Relaxed structures from a DFT study of a C dangling bond (backed by three C) near the interface of SiO2 on diamond(111)

They can include metastable forms and reference structures, such as a clean host or a free molecule. Learned potentials proposed many of the starting structures, and made any amorphous part.

A periodic cell (C400H7O132Si48, net moment 1 μB), relaxed in HSE06:
587
Lattice="11.3272 10.8996 0 -8.8101 10.8996 0 0.5318 0.5294 20.6019" pbc="T T T"
C -1.108 2.307 0.747
C 1.389 2.316 0.728
C -2.375 4.477 0.711
C 2.637 4.502 0.744
C -3.649 6.676 0.727
C 1.374 6.658 0.7
C 3.895 6.686 0.743
C 6.42 6.676 0.727
C -2.395 8.833 0.723
C 0.127 8.836 0.692
C 7.674 8.833 0.723
C 2.659 8.853 0.702
C -8.674 11.028 0.712
C -6.146 11.026 0.73
C -3.642 11.009 0.68
C -1.124 11.022 0.704
C 1.395 11.028 0.712
C 3.923 11.026 0.729
C 6.426 11.009 0.68
C 8.945 11.022 0.704
C -4.901 13.211 0.695
C -2.383 13.203 0.699
C 0.151 13.207 0.747
C 2.648 13.216 0.727
C 5.168 13.211 0.695
C 7.685 13.203 0.7
C -3.646 15.396 0.713
C -1.116 15.377 0.711
C 3.896 15.402 0.744
C 6.423 15.396 0.713
C 2.632 17.558 0.7
C 5.154 17.586 0.743
C 1.386 19.736 0.692
C 3.917 19.753 0.702
C 0.131 4.483 0.772
C -1.139 6.642 0.752
C -4.904 8.845 0.754
C 5.165 8.845 0.754
C 1.39 15.383 0.772
C 0.119 17.542 0.752
C 0.139 1.579 1.237
C 3.909 3.766 1.229
C -2.395 5.93 1.231
C 2.638 5.949 1.23
C -6.16 8.13 1.247
C -3.651 8.121 1.247
C -1.133 8.111 1.232
C 1.392 8.118 1.202
C 3.908 8.13 1.247
C 6.418 8.121 1.247
C -7.415 10.301 1.246
C -4.896 10.294 1.233
C -2.385 10.294 1.233
C 0.133 10.294 1.204
C 2.653 10.301 1.246
C 5.173 10.294 1.233
C 7.684 10.294 1.233
C 10.202 10.294 1.204
C -6.156 12.481 1.229
C -3.643 12.474 1.186
C -1.123 12.474 1.23
C 1.398 12.479 1.237
C 3.913 12.481 1.229
C 6.426 12.474 1.186
C 8.946 12.474 1.23
C -2.387 14.66 1.217
C 5.167 14.666 1.229
C 7.682 14.66 1.218
C -1.136 16.83 1.231
C 3.897 16.849 1.23
C 0.126 19.011 1.232
C 2.651 19.018 1.202
C -1.119 3.761 1.263
C 1.384 3.766 1.266
C 0.128 5.928 1.261
C 5.161 5.946 1.254
C 0.14 14.66 1.262
C 2.642 14.665 1.265
C 1.387 16.828 1.26
C 6.42 16.846 1.255
C -3.644 12.477 2.748
C 6.425 12.477 2.749
C 0.137 1.578 2.773
C -1.13 3.758 2.786
C 1.392 3.758 2.789
C -2.392 5.933 2.773
C 0.133 5.941 2.785
C 2.641 5.945 2.772
C 5.163 5.941 2.78
C -6.166 8.124 2.777
C -3.642 8.118 2.778
C -1.127 8.118 2.77
C 1.391 8.119 2.757
C 3.902 8.124 2.777
C 6.426 8.118 2.777
C -7.417 10.3 2.775
C -4.896 10.305 2.771
C -2.385 10.298 2.768
C 0.132 10.294 2.755
C 2.651 10.3 2.775
C 5.172 10.305 2.77
C 7.683 10.299 2.768
C 10.201 10.294 2.755
C -6.157 12.482 2.77
C -1.127 12.475 2.765
C 1.396 12.477 2.773
C 3.911 12.482 2.769
C 8.942 12.475 2.766
C -4.901 14.66 2.768
C -2.387 14.658 2.763
C 0.129 14.658 2.785
C 2.651 14.658 2.788
C 5.168 14.66 2.768
C 7.682 14.658 2.764
C -1.133 16.832 2.772
C 1.392 16.84 2.785
C 3.9 16.845 2.771
C 6.422 16.84 2.781
C 0.132 19.018 2.769
C 2.65 19.019 2.757
C 0.132 3.03 3.294
C 2.652 3.033 3.289
C -3.647 5.21 3.286
C -1.129 5.212 3.291
C 1.391 5.214 3.295
C 3.904 5.214 3.283
C -4.904 7.395 3.288
C -2.386 7.39 3.284
C 0.133 7.394 3.283
C 2.646 7.396 3.283
C 5.164 7.395 3.287
C -6.158 9.576 3.286
C -3.642 9.574 3.284
C -1.125 9.571 3.277
C 1.39 9.571 3.274
C 3.91 9.576 3.286
C 6.427 9.574 3.284
C 8.944 9.572 3.277
C 0.133 11.748 3.274
C 10.201 11.748 3.275
C -7.416 11.754 3.284
C -4.899 11.755 3.278
C -2.386 11.752 3.274
C 2.652 11.753 3.284
C 5.17 11.755 3.278
C 7.683 11.752 3.274
C -3.644 13.93 3.273
C -1.13 13.929 3.283
C 1.391 13.93 3.293
C 3.911 13.933 3.289
C 6.425 13.93 3.273
C 8.939 13.929 3.284
C -2.389 16.109 3.284
C 0.129 16.111 3.29
C 2.649 16.114 3.294
C 5.163 16.114 3.283
C -1.128 18.29 3.283
C 1.392 18.294 3.282
C 3.905 18.295 3.282
C 2.649 20.471 3.274
C 0.132 3.03 4.825
C 2.652 3.033 4.825
C -3.646 5.21 4.819
C -1.128 5.213 4.821
C 1.392 5.214 4.826
C 3.905 5.212 4.819
C -4.903 7.393 4.82
C -2.384 7.392 4.818
C 0.135 7.395 4.819
C 2.647 7.394 4.819
C 5.165 7.394 4.819
C -6.159 9.576 4.82
C -3.642 9.575 4.818
C -1.124 9.573 4.816
C 1.39 9.571 4.813
C 3.909 9.576 4.82
C 6.427 9.575 4.818
C 8.944 9.573 4.816
C 0.131 11.748 4.812
C 10.2 11.749 4.814
C -7.418 11.753 4.819
C -4.9 11.756 4.819
C -2.386 11.752 4.814
C 2.651 11.753 4.819
C 5.169 11.756 4.819
C 7.682 11.752 4.814
C -3.645 13.929 4.817
C -1.13 13.929 4.817
C 1.39 13.929 4.823
C 3.91 13.932 4.825
C 6.424 13.929 4.817
C 8.939 13.929 4.819
C -2.388 16.11 4.818
C 0.131 16.112 4.82
C 2.651 16.114 4.825
C 5.164 16.112 4.819
C -1.125 18.292 4.817
C 1.394 18.295 4.818
C 3.907 18.294 4.818
C 2.649 20.471 4.813
C -1.129 2.301 5.33
C 1.392 2.305 5.335
C -2.387 4.485 5.328
C 0.133 4.486 5.331
C 2.651 4.487 5.337
C -3.644 6.666 5.329
C -1.125 6.666 5.329
C 1.393 6.668 5.335
C 3.906 6.664 5.33
C 6.424 6.667 5.327
C -4.9 8.847 5.329
C -2.383 8.848 5.327
C 0.135 8.846 5.33
C 2.648 8.847 5.327
C 5.169 8.848 5.329
C 7.686 8.848 5.327
C -6.159 11.029 5.331
C -3.642 11.028 5.329
C -1.127 11.025 5.328
C 1.39 11.025 5.325
C 3.909 11.029 5.331
C 6.427 11.028 5.329
C 8.941 11.025 5.328
C -4.902 13.206 5.337
C -2.387 13.203 5.33
C 0.129 13.2 5.327
C 2.65 13.205 5.334
C 5.166 13.206 5.337
C 7.682 13.203 5.331
C -3.647 15.383 5.329
C -1.129 15.384 5.326
C 1.392 15.385 5.329
C 3.909 15.387 5.337
C 6.422 15.383 5.329
C 0.133 17.566 5.327
C 2.652 17.568 5.333
C 5.165 17.564 5.33
C 1.394 19.746 5.33
C 3.907 19.747 5.327
C 2.649 21.925 5.326
C -1.13 2.301 6.866
C 1.39 2.305 6.87
C -2.386 4.485 6.858
C 0.133 4.486 6.861
C 2.651 4.488 6.875
C -3.641 6.668 6.863
C -1.124 6.665 6.862
C 1.394 6.667 6.871
C 3.908 6.664 6.867
C 6.426 6.669 6.861
C -4.898 8.848 6.861
C -2.381 8.849 6.862
C 0.137 8.845 6.867
C 2.649 8.847 6.861
C 5.17 8.848 6.86
C 7.688 8.849 6.862
C -6.161 11.029 6.867
C -3.643 11.028 6.866
C -1.128 11.024 6.869
C 1.39 11.024 6.861
C 3.908 11.029 6.867
C 6.425 11.028 6.866
C 8.941 11.024 6.869
C -4.904 13.207 6.879
C -2.387 13.202 6.869
C 0.129 13.198 6.863
C 2.649 13.205 6.87
C 5.164 13.207 6.879
C 7.681 13.202 6.869
C -3.646 15.384 6.867
C -1.128 15.385 6.856
C 1.392 15.385 6.859
C 3.909 15.387 6.875
C 6.423 15.384 6.867
C 0.135 17.565 6.86
C 2.655 17.568 6.869
C 5.167 17.564 6.867
C 1.396 19.744 6.868
C 3.908 19.746 6.861
C 2.649 21.924 6.862
C 0.131 1.575 7.379
C -1.128 3.756 7.364
C 1.391 3.76 7.376
C -2.387 5.94 7.372
C 0.137 5.94 7.375
C 2.65 5.941 7.392
C 5.17 5.936 7.376
C -6.161 8.119 7.365
C -3.634 8.126 7.374
C -1.123 8.118 7.369
C 1.398 8.117 7.388
C 3.907 8.119 7.364
C 6.434 8.126 7.373
C -7.422 10.301 7.372
C -4.899 10.301 7.372
C -2.387 10.301 7.382
C 0.134 10.297 7.377
C 2.647 10.301 7.372
C 5.17 10.301 7.372
C 7.682 10.301 7.383
C 10.202 10.297 7.378
C -6.166 12.48 7.392
C -3.646 12.479 7.386
C -1.13 12.473 7.387
C 1.389 12.475 7.378
C 3.903 12.48 7.392
C 6.423 12.479 7.386
C 8.938 12.473 7.387
C -4.904 14.661 7.395
C -2.386 14.659 7.37
C 0.131 14.652 7.356
C 2.65 14.66 7.376
C 5.164 14.661 7.394
C 7.682 14.658 7.37
C -1.131 16.841 7.364
C 1.399 16.841 7.367
C 3.909 16.841 7.391
C 6.429 16.836 7.376
C 0.136 19.017 7.369
C 2.656 19.017 7.388
C 0.127 1.577 8.918
C -1.128 3.764 8.887
C 1.388 3.76 8.905
C -2.377 5.935 8.907
C 0.13 5.934 8.908
C 2.65 5.942 8.943
C 5.178 5.941 8.913
C -6.155 8.13 8.886
C -3.63 8.126 8.912
C -1.121 8.115 8.896
C 1.401 8.114 8.94
C 3.914 8.13 8.886
C 6.439 8.125 8.912
C -7.414 10.294 8.904
C -4.909 10.297 8.901
C -2.387 10.3 8.928
C 0.133 10.295 8.914
C 2.654 10.294 8.904
C 5.159 10.297 8.901
C 7.682 10.299 8.928
C 10.201 10.294 8.915
C -6.17 12.479 8.941
C -3.65 12.48 8.927
C -1.13 12.477 8.936
C 1.386 12.478 8.918
C 3.898 12.48 8.941
C 6.418 12.479 8.927
C 8.938 12.475 8.937
C -4.905 14.662 8.947
C -2.382 14.66 8.899
C 0.131 14.663 8.892
C 2.645 14.661 8.906
C 5.163 14.662 8.946
C 7.685 14.659 8.899
C -1.118 16.835 8.914
C 1.389 16.834 8.915
C 3.907 16.842 8.943
C 6.436 16.841 8.913
C 0.137 19.013 8.897
C 2.659 19.013 8.94
C 0.134 16.109 9.284
C 0.117 3.034 9.406
C -3.629 5.214 9.431
C -1.125 5.209 9.389
C 1.38 5.214 9.442
C 3.915 5.219 9.448
C -4.884 7.412 9.381
C -2.377 7.382 9.427
C 0.14 7.379 9.428
C 5.185 7.412 9.381
C -6.159 9.572 9.387
C -3.652 9.576 9.442
C -1.126 9.571 9.419
C 1.4 9.564 9.431
C 3.91 9.572 9.387
C 6.416 9.576 9.442
C 8.943 9.57 9.421
C -7.424 11.742 9.445
C -4.92 11.748 9.43
C 0.126 11.75 9.437
C 2.644 11.743 9.445
C 5.148 11.748 9.43
C 10.195 11.749 9.438
C -3.646 13.933 9.437
C -1.114 13.936 9.415
C 1.376 13.935 9.408
C 6.421 13.932 9.435
C 8.955 13.935 9.412
C -2.369 16.113 9.434
C 2.638 16.113 9.445
C 5.172 16.119 9.448
C -1.117 18.282 9.43
C 1.397 18.279 9.431
C 2.658 20.463 9.431
C 2.641 3.035 9.457
C 2.67 7.403 9.453
C -2.392 11.753 9.457
C 7.676 11.752 9.457
C 3.897 13.936 9.459
C 3.928 18.302 9.453
H -1.126 5.2 10.473
H -6.159 9.565 10.47
H 3.909 9.565 10.47
O 0.064 3.053 10.799
O -2.355 7.338 10.836
O 0.142 7.333 10.831
O -4.837 7.477 10.754
O 5.231 7.477 10.754
O 1.436 9.538 10.838
O -1.123 9.572 10.821
O 8.945 9.567 10.823
O -4.98 11.726 10.827
O 0.109 11.742 10.836
O 5.088 11.726 10.827
O 10.178 11.741 10.837
O -3.642 13.932 10.842
O 6.421 13.929 10.841
O -1.06 13.956 10.806
O 1.319 13.953 10.799
O 9.006 13.956 10.806
O -1.098 18.236 10.837
O 1.402 18.232 10.832
O 2.695 20.437 10.838
O 2.623 3.043 10.869
O -3.58 5.21 10.852
O 1.325 5.221 10.857
O 3.936 5.239 10.862
O 2.725 7.456 10.876
O -3.7 9.578 10.862
O 6.368 9.578 10.862
O -7.417 11.706 10.864
O 2.652 11.706 10.863
O -2.411 11.754 10.875
O 7.657 11.753 10.875
O 3.876 13.945 10.869
O -2.321 16.112 10.852
O 2.583 16.124 10.858
O 5.194 16.138 10.862
O 3.984 18.356 10.876
Si 1.32 3.742 11.506
Si 4.037 6.727 11.478
Si -1.1 8.11 11.48
Si 1.353 10.995 11.515
Si -3.712 11.052 11.534
Si 6.356 11.05 11.534
Si -2.338 14.622 11.48
Si 2.571 14.647 11.506
Si 7.723 14.617 11.479
Si 5.295 17.627 11.478
Si 0.159 19.002 11.481
Si 2.611 21.894 11.516
O 4.474 6.813 13.005
O 5.733 17.711 13.005
O 1.076 3.667 13.078
O -1.038 8.254 13.062
O 1.258 10.919 13.107
O 11.327 10.919 13.107
O -3.873 11.099 13.136
O 6.195 11.098 13.136
O -2.254 14.488 13.062
O 7.812 14.487 13.06
O 2.332 14.568 13.079
O 0.221 19.152 13.063
O -2.888 6.802 14.08
O -1.631 17.701 14.083
Si -4.509 6.563 14.178
Si 5.56 6.564 14.179
Si -1.578 7.715 14.476
Si -2.951 14.52 14.517
Si 7.118 14.519 14.517
Si -0.319 18.613 14.476
Si 0.833 3.335 14.635
O -4.027 13.313 14.641
O 6.041 13.312 14.642
Si 2.089 14.236 14.635
O 5.179 5.068 14.661
Si 11.484 11.15 14.699
Si 1.415 11.151 14.699
Si -3.921 11.685 14.661
Si 6.147 11.683 14.661
O 6.44 15.967 14.662
O 0.736 1.747 14.901
O 1.994 12.648 14.901
O -0.554 3.924 15.231
O -0.318 6.952 15.182
O 0.704 14.824 15.233
O 0.941 17.85 15.184
O 2.111 4.029 15.34
O -4.929 7.615 15.296
O 5.138 7.615 15.296
O 2.53 10.15 15.299
O -2.484 11.441 15.323
O 7.584 11.44 15.322
O 3.368 14.929 15.34
O 3.789 21.049 15.3
O -1.881 8.946 15.494
O 8.189 8.945 15.495
O 0.03 10.855 15.491
O 10.099 10.856 15.492
O -5.075 10.97 15.561
O 4.994 10.969 15.561
O -1.824 14.502 15.661
O 8.247 14.5 15.659
Si -1.45 10.432 16.008
Si 8.62 10.431 16.008
Si -1.724 4.124 16.333
Si -0.467 15.025 16.334
Si -6.323 10.274 16.355
Si 3.745 10.274 16.355
O 3.215 6.259 16.502
O 4.475 17.159 16.501
Si 2.371 4.894 16.673
Si -0.218 6.471 16.735
Si 4.414 7.325 16.689
Si 3.63 15.794 16.673
Si 1.041 17.37 16.736
Si 5.673 18.225 16.689
O -1.646 5.675 16.868
O -0.387 16.575 16.871
O 0.903 5.376 17.146
O -6.095 8.828 17.062
O 3.972 8.828 17.062
O 2.162 16.277 17.148
O -1.636 10.601 17.615
O 8.433 10.601 17.615
O -1.618 3.268 17.693
O 3.086 3.854 17.69
O -4.565 6.675 17.697
O 5.503 6.676 17.697
O 0.191 7.75 17.67
O -6.781 11.134 17.655
O 3.287 11.134 17.655
O -0.36 14.167 17.693
O 4.346 14.755 17.69
O 1.45 18.651 17.67
Si 0.556 7.857 19.246
Si -1.81 10.77 19.207
Si 8.259 10.77 19.207
Si -6.859 10.893 19.242
Si 3.21 10.893 19.242
Si 1.815 18.757 19.245
Si -1.784 3.497 19.264
Si 3.171 3.622 19.269
Si 5.662 6.539 19.278
Si -0.526 14.396 19.263
Si 4.43 14.522 19.268
Si 6.921 17.438 19.278
O 0.668 0.671 19.915
O 1.896 2.889 19.919
O -1.793 4.991 19.895
O 1.861 7.139 19.879
O -3.132 7.259 19.923
O 6.936 7.259 19.922
O -1.891 9.328 19.919
O 0.641 9.345 19.869
O 8.178 9.328 19.919
O 3.24 9.401 19.886
O -5.568 11.549 19.933
O -3.121 11.475 19.859
O -0.582 11.548 19.898
O 4.501 11.549 19.933
O 6.948 11.476 19.859
O 9.487 11.548 19.898
O 1.927 11.57 19.915
O -1.843 13.724 19.896
O 8.226 13.724 19.896
O -4.369 13.759 19.886
O 3.155 13.789 19.919
O 5.7 13.759 19.886
O -3.121 15.949 19.895
O -0.534 15.891 19.895
O 6.948 15.949 19.896
O 3.12 18.039 19.879
O 1.9 20.245 19.869
O 4.499 20.301 19.886
O -0.511 2.849 19.964
O 3.123 5.071 19.953
O -0.639 7.099 19.972
O 4.415 7.277 19.953
O 0.748 13.748 19.963
O 4.382 15.971 19.952
O 0.62 17.999 19.971
O 5.674 18.176 19.953
H 0.664 5.009 20.291
H -4.372 9.371 20.272
H 5.696 9.371 20.272
H 1.922 15.909 20.29
